DFT results

According to DFT-r2SCAN, an O atom (bonded to 4 In; 3.47 Å from the defect) at interstitial H (charge +1; as a hydroxyl; nearest metals In at 2.4 Å, In at 2.6 Å, In at 2.7 Å, In at 2.8 Å and In at 3.1 Å) in In-Ga-Zn oxide (amorphous, 10:1:1 metal atomic ratio) (remark: such values missed their lab check; a learned potential made the glass; the sign means little, as η is near 1) has a ¹⁷O QCC (C_Q) of 1.35 MHz and an electric field gradient asymmetry parameter of 0.92.
According to DD-r²SCAN, a substitutional molybdenum dopant in Ge (ground-state configuration in each charge state) has an isotropic elastic dipole in charge state 0 (positive for lattice expansion) of 2.4 eV.
At the B3LYP-D4/C-PCM level, the fourth transition state in the aqueous cleavage of the In-O bond of In(OH)2(H2O)-OSi(OH)3 (a cluster model of a silicate of In) by H2O2 (keeping its O-O bond) (3 further explicit waters, etchant at 1 mol/L, a path on which the metal first binds the new group; at this point: In-O breaks) (remark: a structure keeps a stray imaginary mode) shows an In–O(leaving group) distance of 3.173 Å and an abs(ν_imag) of 62 1/cm.
At the r²SCAN on HSE06 geometries level, Li on Ga's site next to Mn on Ga's site in wurtzite GaN (P63mc) (charge +1, spin 1/2, about Cs symmetry) (remark: the ground state is unsure; may not be the lowest state of this charge; may be spin-contaminated) shows a spin population summed over all Ga atoms of 0.13 electrons, a spin population summed over all Li atoms of -0.01 electrons, a spin population summed over all Mn atoms of 1.94 electrons and a spin population summed over all N atoms of -1.05 electrons.
At the rev-vdW-DF2 level, Fe_6 cluster on α-cristobalite SiO₂(101) functionalized with F at 4.9 per nm² (putative global minimum, unreacted with the surface) (remark: the same calculation in r2SCAN+rVV10 missed its lab check; rests on an intact structure that is metastable against reacting with the surface) shows a detachment energy of one atom to an isolated adatom of 3.32 eV, a splitting energy into 4-atom + 2-atom adsorbed clusters of 3.97 eV and a splitting energy into 3-atom + 3-atom adsorbed clusters of 4.88 eV.
According to DFT-r2SCAN, a silicon dangling bond back-bonded to three silicon atoms near the interface of HfSiO₄ with Si(001) (0.6 Å into the Si from interface 1, the upper (001) face of Si against HfSiO4, total charge 0, reaction: Si• + HF → Si-F + H) (remark: one path at one site in one model; the released atom ends up bonded, not free; the climb out of an intermediate well exceeds this barrier; more than one step, with one saddle converged; not checked against measurements) has an activation energy of the reverse reaction of 0.49 eV.
At the optB86b-vdW on r²SCAN geometries level, iron diffusion via vacancies in hafnium nitride HfN (Fm3̄m) (N-site substitutional–vacancy pair, vacancy also on the N site) (remark: not checked against measurements; activation energies built on it missed their lab check) shows a migration barrier in all three dimensions of 2.74 eV and a highest saddle-point energy for solute jumps, relative to the most stable solute–vacancy pair of 2.42 eV.
According to HSE06 on r²SCAN geometries, a Ga atom (neighbours O at 1.87, 1.87, 1.88 and 1.91 Å; nearest metal Ga at 3.06 Å; 4.56 Å from the defect) at an O vacancy holding one H (charge 0; as H on metal; the missing O was bonded to 2 Ga and 1 Zn; nearest metals Ga at 1.8 Å, Zn at 2.0 Å, Ga at 2.2 Å, Ga at 2.6 Å and Ga at 2.8 Å) in amorphous GaZnO_x (Ga/Zn = 5/1) (remark: not checked against measurements; a learned potential made the glass; it may ionize in a larger cell; this method's Ga and In couplings were 30 to 70% too small in two measured radicals; the isotropic part lacks core polarization; this form is never the stable one in HSE06) has an A_iso(⁶⁹Ga) of 206 MHz, a smallest-magnitude principal value of the ⁶⁹Ga hyperfine tensor of 200 MHz, a ⁶⁹Ga hyperfine tensor eigenvalue of second-largest magnitude of 201 MHz and a largest-magnitude ⁶⁹Ga A-tensor principal component of 217 MHz.
According to r²SCAN + transition-state theory with a kT/h prefactor, a Ga dangling bond (backed by three N) near the interface of Al2SiO5 on GaN(0001) (0.9 Å into the GaN from interface 1, the Ga face, (0001), of GaN against Al2SiO5, total charge 0, reaction: among the atoms of Ga• + H2, a step that breaks H-H and forms Ga-H) (remark: one path at one site in one model; a more direct path may be much lower; not checked against measurements) has a decadic logarithm of the forward rate constant in 1/s, corrected for zero-point energy, at 125 °C of 7.2 and a decadic logarithm of the forward rate constant in 1/s, corrected for zero-point energy, at 400 °C of 9.8.
According to RPBE-D3//r²SCAN+rVV10, NH₂ on the 2×1 reconstructed Si(100) surface terminated by one Br per dimer atom (intact molecule, surface coverage 0.85 nm^-2) (remark: not checked against measurements; at best metastable, as a reacted form is lower in r2SCAN+rVV10; a bond of the surface opens) has an adsorption energy E_ads (negative = exothermic) of -1.26 eV.
At the r²SCAN+rVV10 on rev-vdW-DF2 geometries level, an ordered monolayer of the amine C8H19N (R-NH2 → RNH2*, R = octyl) on clean rutile GeO₂(110) slab (remark: not checked against measurements; sensitive to the slab's thickness; a small difference, which magnifies errors) shows a grafting energy per additional molecule between grafting densities of 2.80 and 3.74 nm⁻² (negative = favourable) of -1.4 eV.
At the DFT-PBEsol level, perovskite SrHfO3 with 1 Bi for Sr and 1 K for Sr in 8 formula units (lowest arrangement found, stress-free, space group Pm) (remark: not checked against measurements) shows a minimum Γ-point optical phonon wavenumber (40-atom cell, without LO/TO splitting) of 38 1/cm and a highest optical phonon frequency at q = 0 (40-atom cell, no non-analytical correction) of 810 1/cm.
According to rev-vdW-DF2, the reaction CH2CCHC* → CHCCHC* + H* on Al/Ru-terminated RuAl(110) (remark: this method missed its lab check) has a reaction barrier measured from the adsorbed reactant of 0.40 eV.
According to r²SCAN+rVV10, the etch step XeF2(g) → F (on 1 Si) + XeF (on 1 Ge) (XeF2 breaking its Xe-F bond) on bare Si0.5Ge0.5(100), with buckled dimers (p(2×2)) (1.22 nm² cell) (remark: one random arrangement of the alloy) has a change in surface-normal dipole per cell with products adsorbed vs. the pre-reaction surface (outward positive) of -0.90 e Å.
According to r²SCAN + harmonic transition-state theory, an In dangling bond (backed by two As and one O) near the interface of Al2O3 on In-terminated InAs(001) (0.7 Å into the InAs from interface 2, the lower cation-terminated (001) face of InAs against Al2O3, total charge +1, reaction: In-H + H in a bond of the channel → bare In + H2) (remark: one path at one site in one model; only H's modes are counted; no tunnelling; not checked against measurements) has a ratio of forward rate constants for H and D, kf(H)/kf(D), at 125 °C of 2.3, a ratio of forward rate constants for H and D, kf(H)/kf(D), at 400 °C of 1.8, a deuterium kinetic isotope effect (kH/kD) for the backward reaction at 125 °C of 4.0 and a deuterium kinetic isotope effect (kH/kD) for the backward reaction at 400 °C of 2.6.
According to HSE06 on r²SCAN geometries, an O atom (bonded to 1 Ga and 2 Zn; 3.73 Å from the defect) at interstitial H (charge -1; as a hydroxyl; nearest metals Zn at 2.4 Å, Ga at 2.5 Å, Ga at 2.6 Å, Zn at 2.6 Å and Ga at 2.9 Å) in amorphous GaZnO_x (Ga/Zn = 1/1) (remark: such values missed their lab check; a learned potential made the glass; metals trap two of the electrons) has a ¹⁷O QCC (C_Q) of 5.30 MHz.